Computed values

L12 YPd3 [Pm-3m] was studied in r2SCAN, where its ρ(300 K) equals 7 uOhm cm.
Cu3Au-type TiPt3 was studied in r2SCAN, where its ρ(300 K) equals 14 uOhm cm.
Within r2SCAN, tetragonal Sc2MgGe2 [P4/mbm] is found to have a ρ(300 K) of 30 uOhm cm.
Within r2SCAN, hexagonal Hf6GaBi2 [P-62m] is found to have a ρ(300 K) of 56 uOhm cm.
D03 TaW3 was studied in r2SCAN, where its ρ(300 K) equals 5 uOhm cm.
BaGe [Cmcm] was studied in r2SCAN, where its ρ(300 K) equals 66 uOhm cm.
AuCu3-type HoGa3 was studied in r2SCAN, where its ρ(300 K) equals 15 uOhm cm.
Within r2SCAN, hexagonal Sc5Si3 [P63/mcm] is found to have a ρ(300 K) of 93 uOhm cm. Experiment gives Sc5Si3 (P63/mcm) a resistivity of 143 μΩ cm (293 K).